According to r2SCAN+rVV10, the band of the O-H stretch of hydrogen-bonded OH bonded to Si (the higher in wavenumber of 2 such; one mode per cell) at the reacting site before the step O-H* + SiMe3(NMe2) → O-SiMe3* + HNMe2 on α-quartz SiO2(0001) (9.7 geminal silanols nm⁻²) (1.4 nm² cell) (remark: such values missed their lab check in r2SCAN+rVV10) has a harm. freq. of 3568 1/cm and a harmonic freq. (deuterated, H → D) of 2600 1/cm.